{"formula": "the reaction chd* → cyclo[CH2CHCHCHCHCH]* + H* on Mo(110) precovered with 5.3 Br per nm²", "case": "1.12 nm² cell, chd: 1,3-cyclohexadiene", "xc": "RPBE//rev-vdW-DF2", "remark": "the layer rearranges into a higher form than its reference, and a lower one may exist", "energy of the transition state less that on the clean surface, both relative to the gas [eV]": 1.69}
{"formula": "reaction Rh(Me-amd)(CO)2* → Rh(CO)2* + Me-amd* on Rh(111) precovered with 1.9 Me-amd per nm²", "case": "1.57 nm² cell, Me-amd: N,N'-dimethylacetamidinate", "xc": "optB88-vdW//rev-vdW-DF2", "remark": "the same calculation in rev-vdW-DF2 missed its lab check on clean surfaces' barriers; the saddle has no imaginary mode on a rigid slab; the saddle is mainly another motion than the bond's breaking; it binds differently on the clean surface", "energy of the transition state less that on the clean surface, both relative to the gas [eV]": -0.13}
{"formula": "the reaction Ir(CH2CHCH2)3* → Ir(CH2CHCH2)2* + CH2CHCH2* on Ir(111) precovered with 3.1 CH2CHCH2 per nm²", "case": "1.61 nm² cell", "xc": "optB88-vdW//rev-vdW-DF2", "remark": "the same calculation in rev-vdW-DF2 missed its lab check on clean surfaces' barriers; the clean surface's value is doubtful; it binds differently on the clean surface", "energy of the transition state less that on the clean surface, both relative to the gas [eV]": 0.73}
{"formula": "reaction CH3CH2I* → CH2CH2I* + H* on Ru(0001) precovered with 1.3 DMPD per nm²", "case": "1.59 nm² cell, dmpd: 2,4-dimethylpentadienyl", "xc": "optB88-vdW//rev-vdW-DF2", "remark": "the same calculation in rev-vdW-DF2 missed its lab check on clean surfaces' barriers; the saddle is mainly another motion than the bond's breaking; a reactant or product has no intact minimum; the clean surface's cell may differ in width; the clean surface's value is doubtful; further bonds break past the saddle", "energy of the transition state less that on the clean surface, both relative to the gas [eV]": 0.18}